DFT results

compound	space group	theory	remark	average electron effective mass [m₀]
dolomite-type CaSnB2O6	-	HSE06 with spin-orbit coupling where it matters, over all directions	-	0.70
MoSr3O6	R-3, rhombohedral	r2SCAN+rVV10	-	1.92
BeP2	C2/c, monoclinic	r2SCAN+rVV10	-	0.47
ZnYRbS3	Cmcm, orthorhombic	r2SCAN+rVV10, without spin-orbit coupling, over all directions	-	0.69
Be2GeSiN4	I-4	r2SCAN+rVV10	-	0.39
AlCsO2	Fd-3m, cubic	r2SCAN+rVV10	-	0.36
HgAs2O6	P-31m, trigonal	r2SCAN+rVV10	-	0.23
Mg3MoN4	Pmn21	HSE06 with spin-orbit coupling where it matters, over all directions	-	3.34
NbNaO2F2	P21/c, monoclinic	r2SCAN+rVV10, without spin-orbit coupling, over all directions	-	3.15
Ho12Si5S28	P1, triclinic	DFT-r2SCAN	-	1.93
PrTiSbO6	P312	HSE06 with spin-orbit coupling where it matters, over all directions	without spin-orbit coupling	0.99
InAuO2	R-3m, rhombohedral	r2SCAN, without spin-orbit coupling, over all directions	-	0.41